DFT results

Cu3BiSe4 (#215), keeping the Cu3BiS4 lattice by rev-vdW-DF2 → density of states within about 0.2 eV of the Fermi energy 0.402 states/eV per atom
Rh2MnIn (#123) by SCAN → density of states within about 0.2 eV of the Fermi energy 0.449 states/eV per atom, mean Fermi speed 3.827 10⁵ m/s, spin polarization P close to the Fermi level 49.03 %, largest single-site spin moment (m_max) 3.860 μ_B
SiSb3 (#166) by MS2 → density of states within about 0.2 eV of the Fermi energy 0.393 states/eV per atom
LaY3As4 (Cmmm) by TM → density of states within about 0.2 eV of the Fermi energy 0.102 states/eV per atom